Calculated properties

rhombohedral RbKSrCr2O8 in R3m, +4.5% biaxial strain in the (0001) plane, other dimensions held; GGA-PBEsol (remark: doubtful); harmonic average of the effective mass of holes over crystal directions: 3.399 m₀
monoclinic AuAsSe in P2_1/m, at 6 GPa; SCAN (remark: doubtful); electronic density of states near the Fermi level (within about 0.2 eV): 0.332 states/eV per atom
cubic PtAg7 in Fm-3m; MACE-MPA-0 (machine-learned potential); compression modulus: 99 GPa
SrAg2GeS3Se in P2; M06-SX (remark: doubtful: it includes the strain energy of another functional's geometry); relative energy E_rel (reference: P1 ordering): 1.596 meV per atom
triclinic C12H4F4Cl2Se2 in P-1; HSE06+D3; longest C–X distance (X = first-shell neighbor): 1.393 Å
cubic NiSeTe in P2_13; LDA; ΔE_f: -0.29 eV/atom
orthorhombic Nb3Mo5 in Imm2; GGA-PBEsol; Debye temperature from elastic wave velocities: 428.3 K
tetragonal ordered Cd0.4Hg0.6Te in I-4m2; B3LYP; calculated E_g: 0.55 eV
Cu5Zn4In in P4/mmm; HSE; V/N: 13.8 Å^3/atom
orthorhombic RhCu2Al4 in Cmmm, +1% biaxial strain in the (001) plane; GGA-PBEsol; V/N: 14.5 Å^3/atom
MoRuIrO6 in P-3m1, P-3m1 order with 0% unlike pairs; LDA (remark: doubtful: it includes the strain energy of another functional's geometry); relative energy E_rel (reference: P3m1 ordering): -0.081 meV per atom
CuCd2GaS4 in Pmn21; r²SCAN; harmonic average of the effective mass of holes over crystal directions: 0.583 m₀; median photon energy of the optical transitions: 5.831 eV
tetragonal V4Fe2NiPtSn4 in I-4, on the lattice of Nb4Fe2NiPtSn4; MACE-MPA-0 (machine-learned potential); C44: 22.87 GPa; Poisson's ratio (Voigt–Reuss–Hill average): 0.357; polycrystalline longitudinal elastic wave velocity v_l: 4.084 km s⁻¹; isotropic aggregate V_S: 1.928 km s⁻¹; Debye temperature from elastic wave velocities: 245.2 K
Hf2Zr2Al3 in P6/mmm, +1% biaxial strain in the (0001) plane; r²SCAN; electronic density of states near the Fermi level (within about 0.2 eV): 0.448 states/eV per atom; elastic strain energy: 2.952 meV per atom; half-trace of the in-plane stress tensor (compression negative): 2.469 GPa
scheelite-type YVO4 in I41/a, -3% uniaxial strain along [001]; GGA-PBEsol; calculated E_g: 2.70 eV; vs experimental value: unstrained YVO4 (I41/amd): band gap 3.5 eV (host of activated phosphor)
tetragonal FeCuGa2 in P4/mmm, -2.4% uniaxial strain along [001]; LDA (remark: doubtful: it relaxed to a cell whose proportions differ from the given one's by over 8%); electronic density of states near the Fermi level (within about 0.2 eV): 0.633 states/eV per atom; average band velocity magnitude at E_F: 3.875 10⁵ m/s; largest single-site spin moment (m_max): 0.000 μ_B; elastic strain energy: 2.851 meV per atom; uniaxial tensile stress (negative in compression): -3.182 GPa
cubic BaAu in Pm-3m; BEEF-vdW; compression modulus: 30 GPa
monoclinic Cu2SO3 in P2_1/c; r2SCAN-L (remark: doubtful); harmonic average of the effective mass of holes over crystal directions: 4.297 m₀
orthorhombic MgAg2GeTe4 in Fmm2; GW (G₀W₀@r2SCAN); calculated E_g: 0.81 eV
tetragonal Ti3Mo5 in P4/mmm; HSE; calculated E_g: 0.00 eV
triclinic ordered Hg0.4Zn0.6Se0.4S0.2Te0.4 in P1, Cm order with 54% unlike pairs; GGA-PBEsol; V/N: 26.2 Å^3/atom
MnMoP2 in P63/mmc; r²SCAN; C33: 292.0 GPa; C44: 168.4 GPa; largest single-site spin moment (m_max): 2.572 μ_B; Poisson's ratio (Voigt–Reuss–Hill average): 0.203; polycrystalline longitudinal elastic wave velocity v_l: 6.834 km s⁻¹; isotropic aggregate V_S: 4.173 km s⁻¹
cubic Pb6SnO8 in Fm-3m; HSE; V/N: 18.0 Å^3/atom
orthorhombic Fe5Ni4Si3 in Imm2, Imm2 order with 83% unlike pairs; PBEsol+DMFT; largest long-lived d-shell local moment in the paramagnetic state: 0.930 μ_B; maximum equal-time d-shell moment: 1.898 μ_B; mass enhancement factor: 2.000
Ag5Cu3 in I4mm; GGA-PBEsol; C33: 147.4 GPa; C44: 62.00 GPa; Poisson's ratio (Voigt–Reuss–Hill average): 0.371; polycrystalline longitudinal elastic wave velocity v_l: 4.207 km s⁻¹; isotropic aggregate V_S: 1.903 km s⁻¹; Debye temperature from elastic wave velocities: 260.7 K
monoclinic Cs2CdSbH in P2_1/m; r²SCAN; lowest photon energy hν with α ≥ 10 μm⁻¹: 1.942 eV; power reflection coefficient at 589 nm: 30.32 %; index of refraction at 589 nm: 3.232; extinction coefficient k at 589 nm: 0.803; index of refraction at 193 nm: 1.074; extinction coefficient k at 193 nm: 1.332
MgCd2ZnTe4 in P-42m; GGA-PBEsol; harmonic average of the effective mass of holes over crystal directions: 0.222 m₀; Voigt–Reuss–Hill shear modulus: 15.33 GPa; Hill Young's modulus E_H: 41.01 GPa; C11: 55.51 GPa; C12: 35.91 GPa
trigonal Na2PtC6N6 in P-31m, +1% biaxial strain in the (0001) plane; mTASK (remark: doubtful); harmonic average of the effective mass of holes over crystal directions: 4.490 m₀
Sn4STe3 in R3m; GGA-PBEsol; calculated density: 6.144 g/cm3; average nearest-neighbor distance: 2.882 Å; lattice parameter along the a axis: 8.711 Å; cell parameter along the c axis: 10.98 Å; mean distance between the Sn site and its first-shell neighbors: 2.968 Å
Ga2SiGeO6 in P31m; LDA; calculated E_g (direct): 3.038 eV
Hf3Mo2C2N3 in R3m, on the lattice of Hf3Cr2C2N3; GGA-PBEsol; average nearest-neighbor distance: 2.170 Å; average distance from the Mo site to its 6 nearest neighbors: 2.150 Å
Ru2CuAl2Ga in I4/mmm; GGA-PBEsol; ΔE_f: -0.47 eV/atom